According to DFT-r2SCAN, the Sb primary knock-on atom (PKA) in antimony(III) telluride (Sb2Te3) (tetradymite, 140-atom cell, T = 0 K, lattice relaxed with r2SCAN+rVV10, knock-on atom with 6 Te neighbours, launched along [-0.49 -0.51 1 -0.26], 24° from pointing straight at a bonded neighbour, 1.3 Å miss distance from the Te atom 2.9 Å ahead, one MD trajectory, recoil energy 13.1 eV) (remark: not checked against measurements) has a potential energy over the perfect crystal's (at the trajectory's highest frame) of 9.85 eV.